Relaxed structures from a DFT study of interstitial Ti at the 30° Shockley partial in Ge (Fd-3m)

They can include metastable forms and reference structures, such as a clean host or a free molecule. Learned potentials proposed many of the starting structures, and made any amorphous part.

The defect in the dipole's cell (Ge576Ti, charge +1, net moment 1 μB), relaxed in r2SCAN:
577
Lattice="21.4749 -19.7064 0.976 20.3655 19.7064 -0.8394 0 0 16.0607" pbc="T T T"
Ge 12.509 6.92 -0.276
Ge 12.523 9.397 -0.316
Ge 28.77 10.254 -0.285
Ge 17.223 6.146 -0.163
Ge 26.491 6.965 -0.202
Ge 26.47 9.415 -0.205
Ge 14.856 10.229 -0.207
Ge 14.888 12.701 -0.176
Ge 21.938 2.863 -0.061
Ge 17.276 3.688 -0.098
Ge 24.239 3.69 -0.092
Ge 24.185 6.143 -0.144
Ge 19.544 6.961 -0.137
Ge 19.525 9.419 -0.148
Ge 21.844 10.237 -0.147
Ge 21.852 12.695 -0.112
Ge 17.226 13.515 -0.114
Ge 24.167 13.518 -0.143
Ge 24.204 15.973 -0.073
Ge 17.304 15.975 -0.02
Ge 19.637 16.812 -0.008
Ge 15.198 0.405 0.07
Ge 22.04 0.408 0.052
Ge 12.934 -0.429 0.151
Ge 12.966 -2.9 0.284
Ge 26.883 -2.865 0.253
Ge 29.325 -6.955 0.431
Ge 10.746 -6.301 0.458
Ge 31.662 -6.103 0.547
Ge 10.739 -3.895 0.458
Ge 31.668 -3.607 0.466
Ge 8.409 -7.022 0.582
Ge 6.142 -2.895 0.703
Ge 34.033 -2.825 0.901
Ge 6.206 -0.41 0.881
Ge 3.951 0.43 0.981
Ge 41.306 -0.421 1.121
Ge 39.026 0.425 1.185
Ge 4.235 2.888 1.207
Ge 6.604 3.687 1.285
Ge 34.268 -0.375 1.357
Ge 6.648 6.154 1.371
Ge 34.561 3.788 1.507
Ge 34.584 6.223 1.544
Ge 8.997 6.936 1.584
Ge 32.258 3.007 1.708
Ge 29.956 7.009 1.661
Ge 29.943 9.449 1.688
Ge 11.347 10.261 1.65
Ge 9.601 -0.654 1.793
Ge 11.435 2.808 1.755
Ge 13.756 3.664 1.836
Ge 27.707 3.702 1.834
Ge 13.715 6.127 1.756
Ge 27.664 6.157 1.789
Ge 16.041 6.956 1.831
Ge 16.032 9.42 1.813
Ge 25.31 10.234 1.811
Ge 25.312 12.682 1.842
Ge 18.455 2.865 1.934
Ge 25.414 2.869 1.912
Ge 20.766 3.685 1.934
Ge 20.71 6.141 1.879
Ge 23.022 6.959 1.865
Ge 23.001 9.413 1.856
Ge 18.36 10.236 1.86
Ge 18.378 12.697 1.896
Ge 20.704 13.519 1.909
Ge 23.245 -0.415 2.048
Ge 30.093 -0.391 1.987
Ge 25.544 0.413 2
Ge 20.762 15.977 1.99
Ge 23.082 16.809 1.964
Ge 16.284 -0.419 2.131
Ge 11.749 0.382 2.133
Ge 18.582 0.411 2.085
Ge 18.772 -16.808 2.2
Ge 21.094 -15.98 2.177
Ge 21.141 -13.522 2.25
Ge 21.06 -3.688 2.202
Ge 16.414 -2.874 2.221
Ge 23.372 -2.869 2.201
Ge 16.527 -12.678 2.309
Ge 23.467 -12.705 2.266
Ge 16.525 -10.229 2.333
Ge 23.479 -10.244 2.296
Ge 18.836 -9.414 2.292
Ge 25.808 -9.432 2.344
Ge 18.809 -6.961 2.278
Ge 25.794 -6.968 2.321
Ge 14.17 -6.163 2.345
Ge 21.121 -6.143 2.265
Ge 14.123 -3.709 2.289
Ge 28.079 -3.68 2.306
Ge 32.238 0.652 2.344
Ge 28.122 -6.146 2.405
Ge 9.581 -3.01 2.432
Ge 30.399 -2.818 2.385
Ge 30.492 -10.284 2.515
Ge 11.894 -9.457 2.455
Ge 11.88 -7.018 2.479
Ge 32.841 -6.958 2.59
Ge 7.255 -6.217 2.61
Ge 7.277 -3.779 2.656
Ge 35.189 -6.166 2.791
Ge 7.581 0.374 2.804
Ge 35.242 -3.698 2.883
Ge 37.612 -2.892 2.959
Ge 2.838 -0.425 2.983
Ge 0.557 0.421 3.046
Ge 37.898 -0.434 3.179
Ge 35.643 0.408 3.279
Ge 7.803 2.823 3.274
Ge 35.701 2.894 3.453
Ge 10.176 6.077 3.627
Ge 33.427 7.022 3.568
Ge 10.173 3.581 3.688
Ge 31.093 3.894 3.679
Ge 31.091 6.299 3.684
Ge 12.511 6.934 3.732
Ge 12.514 9.42 3.688
Ge 28.788 10.236 3.728
Ge 28.862 2.902 3.842
Ge 26.498 6.981 3.801
Ge 26.474 9.428 3.805
Ge 14.851 10.237 3.808
Ge 14.874 12.71 3.835
Ge 14.95 2.85 3.885
Ge 21.945 2.866 3.95
Ge 17.271 3.68 3.922
Ge 24.246 3.689 3.916
Ge 17.218 6.14 3.855
Ge 24.196 6.145 3.867
Ge 19.54 6.957 3.88
Ge 19.526 9.416 3.868
Ge 21.845 10.237 3.869
Ge 21.861 12.695 3.902
Ge 17.214 13.518 3.907
Ge 24.18 13.516 3.871
Ge 24.231 15.974 3.939
Ge 28.89 0.431 3.953
Ge 17.27 15.979 3.99
Ge 19.609 16.811 4.009
Ge 19.789 -0.411 4.081
Ge 26.63 -0.41 4.061
Ge 15.074 0.399 4.12
Ge 22.086 0.413 4.052
Ge 22.225 -16.813 4.176
Ge 17.638 -15.973 4.229
Ge 24.564 -15.985 4.199
Ge 17.586 -3.693 4.227
Ge 24.546 -3.694 4.233
Ge 19.886 -2.866 4.195
Ge 12.766 -0.456 4.231
Ge 17.673 -13.516 4.295
Ge 24.62 -13.524 4.277
Ge 19.988 -12.697 4.267
Ge 26.96 -12.715 4.344
Ge 19.992 -10.239 4.296
Ge 15.366 -9.416 4.349
Ge 22.312 -9.424 4.299
Ge 15.343 -6.967 4.341
Ge 22.287 -6.966 4.283
Ge 24.608 -6.152 4.31
Ge 17.648 -6.146 4.286
Ge 12.969 -2.902 4.307
Ge 26.858 -2.859 4.264
Ge 13.067 -10.255 4.432
Ge 26.983 -10.245 4.367
Ge 29.328 -6.951 4.44
Ge 29.323 -9.435 4.491
Ge 10.698 -6.17 4.483
Ge 10.681 -3.708 4.491
Ge 31.673 -3.601 4.459
Ge 8.407 -7.022 4.599
Ge 31.665 -6.096 4.55
Ge 6.189 -2.925 4.71
Ge 6.405 -0.459 4.826
Ge 34.058 -2.855 4.881
Ge 4.105 0.409 4.944
Ge 32.305 0.649 4.905
Ge 34.433 -0.424 5.246
Ge 41.236 -0.424 5.176
Ge 38.952 0.42 5.245
Ge 4.258 2.878 5.209
Ge 6.619 3.678 5.279
Ge 6.657 6.148 5.375
Ge 34.585 3.785 5.477
Ge 34.593 6.222 5.547
Ge 32.291 2.998 5.583
Ge 9.002 6.935 5.593
Ge 29.951 7.021 5.731
Ge 29.943 9.457 5.735
Ge 11.342 10.266 5.666
Ge 11.404 2.791 5.784
Ge 27.684 3.74 5.828
Ge 13.702 6.12 5.77
Ge 27.65 6.184 5.806
Ge 16.033 6.95 5.846
Ge 16.028 9.417 5.825
Ge 25.312 10.226 5.83
Ge 30.247 -0.338 5.879
Ge 18.462 2.865 5.947
Ge 25.404 2.877 5.935
Ge 13.738 3.649 5.853
Ge 20.771 3.684 5.948
Ge 20.715 6.14 5.892
Ge 23.026 6.958 5.876
Ge 23.001 9.411 5.87
Ge 18.358 10.233 5.873
Ge 18.38 12.695 5.906
Ge 25.308 12.674 5.866
Ge 20.707 13.518 5.918
Ge 20.765 15.976 5.991
Ge 23.091 16.81 5.966
Ge 16.323 -0.421 6.097
Ge 23.214 -0.412 6.095
Ge 18.612 0.411 6.068
Ge 25.502 0.421 6.062
Ge 18.758 -16.812 6.219
Ge 21.084 -15.98 6.198
Ge 21.049 -3.689 6.215
Ge 16.423 -2.876 6.228
Ge 23.353 -2.867 6.211
Ge 21.134 -13.521 6.268
Ge 16.533 -12.676 6.315
Ge 23.461 -12.7 6.284
Ge 16.526 -10.227 6.346
Ge 23.478 -10.239 6.312
Ge 18.837 -9.414 6.309
Ge 18.808 -6.961 6.297
Ge 25.797 -6.96 6.334
Ge 21.12 -6.144 6.283
Ge 14.132 -3.711 6.311
Ge 28.076 -3.663 6.309
Ge 30.395 -2.772 6.345
Ge 11.574 0.356 6.256
Ge 11.895 -9.456 6.442
Ge 25.809 -9.426 6.361
Ge 11.885 -7.021 6.442
Ge 14.177 -6.164 6.353
Ge 28.129 -6.134 6.411
Ge 30.491 -10.286 6.527
Ge 32.823 -6.951 6.609
Ge 7.248 -6.225 6.632
Ge 9.549 -2.999 6.583
Ge 7.256 -3.788 6.706
Ge 35.174 -6.182 6.82
Ge 35.24 -3.711 6.883
Ge 2.906 -0.423 6.937
Ge 7.394 0.413 6.928
Ge 37.597 -2.883 6.99
Ge 0.622 0.421 7.011
Ge 37.762 -0.415 7.243
Ge 9.53 -0.647 7.258
Ge 35.463 0.453 7.321
Ge 7.766 2.845 7.307
Ge 35.658 2.924 7.473
Ge 10.167 6.081 7.646
Ge 33.433 7.024 7.575
Ge 10.154 3.588 7.709
Ge 31.152 3.706 7.67
Ge 31.143 6.172 7.692
Ge 12.506 6.931 7.745
Ge 12.516 9.413 7.696
Ge 28.771 10.254 7.747
Ge 28.844 2.954 7.828
Ge 26.49 6.968 7.83
Ge 26.47 9.417 7.828
Ge 14.853 10.231 7.821
Ge 29.034 0.528 7.856
Ge 14.965 2.852 7.896
Ge 17.278 3.687 7.933
Ge 24.239 3.691 7.938
Ge 17.225 6.145 7.868
Ge 24.185 6.145 7.887
Ge 19.546 6.96 7.894
Ge 19.527 9.419 7.883
Ge 21.846 10.236 7.884
Ge 14.881 12.704 7.852
Ge 21.854 12.694 7.919
Ge 17.221 13.518 7.916
Ge 24.169 13.515 7.888
Ge 26.752 -0.396 8.04
Ge 21.938 2.864 7.969
Ge 17.289 15.98 7.999
Ge 24.206 15.972 7.958
Ge 19.63 16.812 8.016
Ge 19.742 -0.414 8.111
Ge 15.199 0.404 8.101
Ge 22.039 0.409 8.084
Ge 22.24 -16.814 8.182
Ge 17.62 -15.977 8.247
Ge 24.577 -15.988 8.202
Ge 17.581 -3.691 8.247
Ge 24.532 -3.685 8.236
Ge 19.882 -2.868 8.215
Ge 12.934 -0.429 8.183
Ge 17.661 -13.517 8.311
Ge 24.626 -13.527 8.284
Ge 19.981 -12.7 8.284
Ge 19.992 -10.241 8.312
Ge 22.312 -9.423 8.316
Ge 22.293 -6.963 8.298
Ge 17.638 -6.145 8.303
Ge 24.616 -6.146 8.325
Ge 12.969 -2.899 8.316
Ge 26.843 -2.855 8.258
Ge 26.966 -12.725 8.352
Ge 26.982 -10.253 8.379
Ge 13.051 -10.236 8.445
Ge 15.361 -9.422 8.365
Ge 15.332 -6.972 8.359
Ge 31.603 -3.599 8.411
Ge 29.32 -9.442 8.504
Ge 29.315 -6.956 8.451
Ge 10.746 -6.3 8.49
Ge 10.74 -3.894 8.49
Ge 8.41 -7.022 8.614
Ge 31.644 -6.095 8.577
Ge 6.143 -2.895 8.734
Ge 34.057 -2.841 8.892
Ge 6.205 -0.41 8.91
Ge 3.95 0.429 9.01
Ge 41.306 -0.422 9.145
Ge 39.026 0.431 9.204
Ge 4.234 2.887 9.236
Ge 6.604 3.686 9.314
Ge 34.335 -0.318 9.391
Ge 6.647 6.153 9.401
Ge 34.57 3.777 9.526
Ge 34.582 6.219 9.565
Ge 8.997 6.935 9.612
Ge 32.256 3.027 9.743
Ge 29.956 7.011 9.696
Ge 29.944 9.451 9.723
Ge 11.347 10.257 9.671
Ge 9.6 -0.653 9.825
Ge 11.434 2.809 9.784
Ge 13.713 6.132 9.78
Ge 27.662 6.164 9.827
Ge 16.031 9.42 9.841
Ge 25.312 10.231 9.846
Ge 30.013 -0.336 9.93
Ge 25.411 2.872 9.945
Ge 13.755 3.667 9.862
Ge 27.702 3.711 9.872
Ge 20.712 6.139 9.911
Ge 16.04 6.957 9.859
Ge 23.024 6.959 9.897
Ge 23.001 9.412 9.888
Ge 18.359 10.238 9.888
Ge 18.377 12.7 9.924
Ge 25.313 12.68 9.875
Ge 20.703 13.52 9.937
Ge 25.545 0.417 10.034
Ge 18.456 2.864 9.965
Ge 20.768 3.683 9.967
Ge 20.758 15.979 10.016
Ge 23.079 16.809 9.991
Ge 23.246 -0.414 10.08
Ge 18.584 0.41 10.117
Ge 18.773 -16.804 10.224
Ge 21.096 -15.979 10.204
Ge 21.059 -3.688 10.233
Ge 23.369 -2.868 10.234
Ge 16.285 -0.419 10.162
Ge 11.749 0.383 10.163
Ge 21.14 -13.521 10.279
Ge 16.527 -12.682 10.336
Ge 23.466 -12.706 10.295
Ge 23.477 -10.245 10.326
Ge 18.836 -9.416 10.322
Ge 18.809 -6.962 10.308
Ge 21.122 -6.144 10.296
Ge 14.126 -3.709 10.321
Ge 27.971 -3.702 10.318
Ge 16.418 -2.874 10.252
Ge 30.207 -2.76 10.265
Ge 16.524 -10.232 10.361
Ge 25.806 -9.435 10.375
Ge 25.79 -6.971 10.355
Ge 14.171 -6.163 10.376
Ge 28.126 -6.165 10.438
Ge 32.223 0.648 10.368
Ge 30.491 -10.286 10.542
Ge 11.895 -9.457 10.485
Ge 11.881 -7.019 10.51
Ge 9.581 -3.009 10.464
Ge 32.833 -6.963 10.62
Ge 7.255 -6.216 10.641
Ge 7.277 -3.778 10.687
Ge 35.18 -6.17 10.822
Ge 7.58 0.375 10.834
Ti 32.566 -2.089 10.924
Ge 35.273 -3.699 10.955
Ge 37.629 -2.863 10.987
Ge 2.835 -0.424 11.011
Ge 0.553 0.421 11.074
Ge 37.922 -0.41 11.213
Ge 35.683 0.465 11.319
Ge 7.801 2.823 11.304
Ge 35.717 2.935 11.489
Ge 33.431 7.015 11.597
Ge 10.172 3.581 11.718
Ge 31.088 3.88 11.722
Ge 10.175 6.077 11.657
Ge 31.095 6.293 11.716
Ge 12.516 9.415 11.715
Ge 12.511 6.932 11.759
Ge 26.501 6.973 11.844
Ge 26.476 9.423 11.842
Ge 14.851 10.237 11.835
Ge 28.787 10.238 11.761
Ge 14.949 2.853 11.914
Ge 28.859 2.89 11.876
Ge 17.217 6.14 11.884
Ge 24.196 6.143 11.901
Ge 19.539 6.958 11.91
Ge 19.525 9.417 11.897
Ge 21.844 10.237 11.899
Ge 14.877 12.711 11.866
Ge 21.86 12.696 11.931
Ge 17.215 13.522 11.935
Ge 24.178 13.517 11.901
Ge 28.912 0.419 11.994
Ge 21.947 2.865 11.983
Ge 17.27 3.68 11.951
Ge 24.249 3.688 11.953
Ge 17.27 15.985 12.025
Ge 24.227 15.975 11.968
Ge 19.61 16.814 12.037
Ge 19.791 -0.412 12.113
Ge 26.64 -0.407 12.093
Ge 15.073 0.401 12.15
Ge 22.089 0.411 12.087
Ge 22.223 -16.813 12.206
Ge 24.562 -15.987 12.228
Ge 19.891 -2.867 12.23
Ge 17.657 -15.959 12.26
Ge 17.679 -13.506 12.325
Ge 24.618 -13.527 12.307
Ge 19.994 -12.692 12.297
Ge 19.994 -10.236 12.327
Ge 22.313 -9.422 12.331
Ge 22.288 -6.965 12.314
Ge 24.609 -6.151 12.344
Ge 17.649 -6.147 12.316
Ge 17.589 -3.693 12.26
Ge 24.542 -3.693 12.271
Ge 12.969 -2.902 12.338
Ge 26.853 -2.856 12.321
Ge 12.765 -0.455 12.262
Ge 26.957 -12.721 12.374
Ge 26.979 -10.253 12.398
Ge 15.367 -9.419 12.38
Ge 15.343 -6.969 12.371
Ge 13.068 -10.26 12.461
Ge 29.319 -9.451 12.522
Ge 29.323 -6.973 12.487
Ge 10.698 -6.171 12.514
Ge 10.681 -3.709 12.522
Ge 8.406 -7.021 12.63
Ge 31.685 -6.208 12.638
Ge 31.736 -3.762 12.576
Ge 6.186 -2.924 12.74
Ge 6.402 -0.458 12.856
Ge 34.194 -2.814 13.007
Ge 4.101 0.409 12.974
Ge 32.33 0.575 12.968
Ge 41.239 -0.421 13.21
Ge 4.256 2.878 13.24
Ge 34.539 -0.371 13.32
Ge 38.959 0.429 13.293
Ge 6.617 3.677 13.31
Ge 6.656 6.146 13.406
Ge 34.587 3.781 13.52
Ge 32.295 2.969 13.609
Ge 34.588 6.22 13.583
Ge 9.002 6.93 13.625
Ge 11.356 10.227 13.713
Ge 11.403 2.792 13.815
Ge 13.701 6.121 13.801
Ge 27.658 6.159 13.846
Ge 29.951 7.016 13.763
Ge 29.942 9.454 13.764
Ge 30.259 -0.414 13.919
Ge 13.736 3.65 13.883
Ge 27.699 3.704 13.884
Ge 20.713 6.14 13.922
Ge 16.032 6.95 13.875
Ge 23.025 6.958 13.907
Ge 16.027 9.417 13.854
Ge 23 9.411 13.901
Ge 18.357 10.233 13.901
Ge 25.31 10.228 13.861
Ge 18.381 12.695 13.935
Ge 25.307 12.676 13.896
Ge 20.707 13.519 13.948
Ge 18.461 2.865 13.977
Ge 25.407 2.87 13.97
Ge 20.771 3.685 13.979
Ge 20.763 15.977 14.023
Ge 23.088 16.812 13.996
Ge 16.322 -0.42 14.127
Ge 23.221 -0.416 14.128
Ge 18.611 0.411 14.098
Ge 25.512 0.415 14.1
Ge 21.087 -15.978 14.23
Ge 18.762 -16.804 14.256
Ge 21.136 -13.519 14.3
Ge 16.532 -12.68 14.348
Ge 23.462 -12.701 14.315
Ge 23.478 -10.24 14.343
Ge 18.836 -9.415 14.34
Ge 18.807 -6.962 14.328
Ge 21.119 -6.145 14.315
Ge 14.131 -3.713 14.341
Ge 21.054 -3.689 14.253
Ge 16.422 -2.876 14.259
Ge 23.363 -2.87 14.257
Ge 11.573 0.356 14.286
Ge 16.524 -10.23 14.378
Ge 25.809 -9.43 14.392
Ge 25.795 -6.965 14.368
Ge 14.176 -6.166 14.383
Ge 28.098 -3.678 14.35
Ge 30.444 -2.849 14.42
Ge 11.895 -9.461 14.472
Ge 11.885 -7.025 14.472
Ge 28.127 -6.146 14.453
Ge 30.493 -10.291 14.562
Ge 9.547 -2.999 14.612
Ge 32.852 -7.009 14.677
Ge 7.247 -6.223 14.662
Ge 7.254 -3.786 14.735
Ge 35.187 -6.179 14.849
Ge 35.28 -3.709 15.011
Ge 37.621 -2.879 15.035
Ge 2.905 -0.422 14.969
Ge 0.622 0.422 15.046
Ge 7.392 0.412 14.959
Ge 9.529 -0.647 15.288
Ge 37.761 -0.406 15.287
Ge 7.764 2.845 15.338
Ge 35.478 0.497 15.434
Ge 35.671 2.952 15.526
Ge 33.43 7.018 15.612
Ge 10.154 3.586 15.741
Ge 31.157 3.689 15.706
Ge 10.167 6.079 15.679
Ge 31.142 6.158 15.715
Ge 29.071 0.431 15.945
Ge 14.963 2.853 15.926
Ge 28.868 2.882 15.879
Ge 19.741 -0.414 16.14
Ge 26.76 -0.413 16.075
Ge 22.24 -16.813 16.215
Ge 24.577 -15.987 16.233
Ge 19.88 -2.868 16.247
Ge 17.63 -15.963 16.285
Ge 17.668 -13.508 16.346
Ge 24.627 -13.526 16.315
Ge 19.986 -12.694 16.316
Ge 19.995 -10.237 16.343
Ge 22.314 -9.421 16.347
Ge 22.293 -6.962 16.329
Ge 17.636 -6.146 16.334
Ge 17.579 -3.691 16.277
Ge 24.56 -3.688 16.278
Ge 26.967 -12.724 16.384
Ge 26.985 -10.252 16.411
Ge 15.36 -9.425 16.396
Ge 15.331 -6.974 16.389
Ge 24.615 -6.148 16.357
Ge 13.049 -10.241 16.478
Ge 29.323 -9.439 16.537
